Computed values

Calculations on HfTiRu2 (Fm-3m) with DFT (r2SCAN) yield a volume of 16 Å³/atom.